DFT results

According to rev-vdW-DF2, rhombohedral ZnGeSe2 (R3m) has a conduction-band effective mass of 0.18 mₑ.
According to DFT-r2SCAN, orthorhombic Al3Ir3TiHf2Mg3 (Imm2) (+1.5% (001) biaxial strain) has a lattice parameter along the a axis of 4.544 Å, a length of lattice vector b of 13.62 Å, a c of 6.228 Å, a density ρ of 9.780 g/cm^3, a mean NN distance of 2.708 Å and a distance from aluminum to the closest atom in its first coordination shell of 2.720 Å.
At the DFT-PBEsol level, cubic NiRuP (F-43m) shows a computed band gap of 0.00 eV.
According to WC, tetragonal cupric oxide (P4_2/mmc) (ε_[100] = -2.4%, uniaxial) has a density of states N(E) averaged over approximately EF ± 0.2 eV of 0.549 states/eV per atom, a ⟨vF⟩ of 2.991 10⁵ m/s, an energy difference ΔE with respect to the unstrained lattice of 3.387 meV atom⁻¹ and a uniaxial stress (tension positive) of -4.057 GPa.
According to rev-vdW-DF2, tetragonal CoLaSi (I4_1md) has a density of states N(E) averaged over approximately EF ± 0.2 eV of 0.867 states/eV per atom.
According to DFT (LDA), cubic Zn2PdHf (F-43m) has a bulk elastic modulus of 157 GPa.
According to MS1, rhombohedral TiSc2CaO6 (R-3) has an E_form of -3.45 eV per atom.
At the DFT (LDA) level, rhombohedral CoAlF6 (R-3) shows a net magnetization of 0.50 Bohr magnetons per atom.
According to DFT-PBEsol, γ-CuTi (-3% (110) biaxial strain) (remark: without LO-TO splitting) has an ω_max(Γ) of 330 1/cm.
According to DFT-PBEsol, WMoGa (I4mm) has a bulk resistivity at room temperature of 60.0 μΩ·cm.
According to PET-OMat-S (machine-learned potential), cubic Hf3P4 (I-43d) has a cell volume per atom of 17.2 Å3/atom.
At the PET-OMat-S (machine-learned potential) level, tetragonal NiFe2Mn (I4/mmm) shows an E_form of 0.00 eV per atom.
According to DFT-r2SCAN, LaLuV2O8 (I-4m2) (-0.5% biaxial strain in the (001) plane) has a strain component in the direction normal to (001) of 0.281 %.
According to PBEsol on HSE06 bands + SOC, trigonal AlGa2ScN4 (P3m1) has a spherically averaged electron mobility μn (300 K) of 855.8 cm2/V·s, an in-plane (basal) electron mobility at 300 K of 963.9 cm2/V·s, an electron mobility along the c axis at 300 K of 639.6 cm2/V·s, a mean electron mobility in the plane of strain at 300 K of 963.9 cm2/V·s, a cross-plane electron mobility (normal to the strained plane, 300 K) of 639.6 cm2/V·s and a 300 K hole mobility μp, avg. over crystal directions of 28.28 cm2/V·s.
According to vdW-DF-cx, orthorhombic OsOCl2 (Immm) (remark: without LO-TO splitting) has an ω_max(Γ) of 885 1/cm.
At the DFT-HSE06 level, rhombohedral Pb3Sn2SeTe4 (R3m) shows a computed minimum direct band gap of 0.783 eV.
According to B3LYP, tetragonal MgCaSe2 (P4/mmm) (-1% (100) biaxial strain) has a computed minimum direct band gap of 2.684 eV.
According to LAK, cubic GaRhTiMg (F-43m) has an E_form of -0.57 eV per atom.
According to DFT-r2SCAN, trigonal Pt2Sc3 (P-3m1) has a lowest zone-centre optic mode frequency (negative when imaginary) of 94.87 1/cm.
According to PET-MAD-S 1.6 (machine-learned potential), Al3P2Bi (P-4m2) has a lowest zone-centre optic mode frequency (negative when imaginary) of 39.50 1/cm, a lattice thermal conductivity (κxx + κyy + κzz)/3 at 300 K of 16.79 W/(m K), a κL perpendicular to c at 300 K of 21.91 W/(m K), a lattice thermal conductivity in the c direction at 300 K of 6.541 W/(m K) and a Tr(κL)/3 at 300 K with zero isotopic mass variance of 16.79 W/(m K).
According to MACE-MPA-0 (machine-learned potential), monoclinic MnTi4Hf (C2/m) (-3.6% (001) biaxial strain) has an energy difference ΔE with respect to the unstrained lattice of 29.02 meV atom⁻¹ and an average in-plane stress (tensile positive) of -7.373 GPa.
At the PET-MAD-S 1.6 (machine-learned potential) level, monoclinic Si3Ge (C2/m) shows a lowest zone-centre optic mode frequency (negative when imaginary) of 100.9 1/cm.
At the WC level, MgTa2O6 (C2/m) (remark: doubtful: it includes the strain energy of another functional's geometry) shows an E_form of -2.83 eV per atom.
According to DFT-PBEsol, tetragonal strontium orthogermanate (I4/mmm) has a cell volume per atom of 12.9 Å3/atom.
According to HSE03+SOC, body-centered cubic niobium (ε = +1.5% along [001], all other strain components zero) has a density of states N(E) averaged over approximately EF ± 0.2 eV of 1.366 states/eV per atom and a ⟨vF⟩ of 6.170 10⁵ m/s.
According to MGGAC, tetragonal SnAg2MgTe4 (I-4) (ε = +2.4% along [100], all other strain components zero) has a computed band gap of 1.30 eV.
According to MACE-MPA-0 (machine-learned potential), tetragonal Zn4SSeTe2 (I-42m) has a cell volume per atom of 25.8 Å3/atom.
According to DFT-HSE06, tetragonal Bi2Ca2Sr2S (I4/mmm) (ε = -4.5% along [001], all other strain components zero) has a mean NN distance of 2.878 Å, a distance from bismuth to the closest atom in its first coordination shell of 3.240 Å and a distance from Bi to its farthest first-shell neighbor of 3.771 Å.
According to DFT-HSE06, tetragonal In3PtLa (I4mm) (+2% (001) biaxial strain) has a computed band gap of 0.00 eV.
According to OFR2, zinc-blende germanium carbide has a computed band gap of 1.61 eV.
At the DFT-PBEsol level, tetragonal TlHBr2 (I4/mcm) shows a cell volume per atom of 26.7 Å3/atom.
According to DFT-PBEsol, rhombohedral IGZO (R3m) (ε_[1-100] = -0.75%, uniaxial) (remark: without LO-TO splitting) has an ω_max(Γ) of 626 1/cm.